First-principles data

We ran r2SCAN meta-GGA on TiS deposited on ZnO(10-10) and found that its interfacial energy γ is -0.88 J m⁻².

When CuAl2 deposited on β-Ga2O3(100) is calculated with r2SCAN meta-GGA, the interfacial energy γ is -5.56 J m⁻².